Simulation summary

Formula, Case, Method, Remark, Charge state stable for all Fermi levels in the Si band gap [e]
a Si dangling bond (backed by three O) with B in place of the Si near the interface of SiO2 on Si(001) (model 2), 2.6 Å into the amorphous SiO2 from interface 1, HISS, one site in one model; shallow levels aren't counted, 0.00